DFT results

| crystal | symmetry | case | theory | remark | lowest-magnitude ⁵⁵Mn principal HFCC A<sub>ii</sub> [MHz] | manganese-55 hyperfine tensor eigenvalue with the second-largest absolute value [MHz] | A(⁵⁵Mn) principal value of largest magnitude [MHz] | core contribution to the isotropic hyperfine coupling A<sub>iso</sub>(⁵⁵Mn) [MHz] |
|---|---|---|---|---|---|---|---|---|
| 3C-SiC | - | substitutional manganese impurity at the silicon site, 3C polytype, charge +1, spin 1, about Td symmetry, nucleus: Mn with 4 C at 1.92 Å, part of the defect and with the most spin | HSE06 | transition-metal guests' couplings missed their lab check; may be spin-contaminated; the orbital term is left out, and may be large | -65.5 | -65.5 | -65.5 | -344 |
| wurtzite GaN | P63mc | F on N's site next to Mn on Ga's site, charge -1, spin 5/2, about C1 symmetry, nucleus: Mn with 3 N at 2.04 to 2.09 Å and 1 F at 2.09 Å, part of the defect and with the most spin | HSE06 | transition-metal guests' couplings missed their lab check; the orbital term is left out, and may be large | -89.5 | -90.0 | -99.0 | -225 |